Computed values

Task: estimate the r2SCAN result for selenium at the Σ5 (210)[001] symmetric tilt grain boundary in bcc molybdenum (replacing Mo at the grain-boundary plane, solute density 1/0.89 nm⁻²) (remark: this method missed its lab check).
Answer: energy change on moving the solute from a substitutional site in bulk Mo to the segregation site -1.72 eV